Calculated properties

When C4H12CuN2O4 in P21/c, no. 14 (at 0.5 GPa) is calculated with r²SCAN+D3(BJ), the magnetic moment per atom is 0.04 μB per atom.

When CaS2 in Pna21, no. 33 is calculated with rev-vdW-DF2, the Debye temperature from elastic constants is 342.9 K.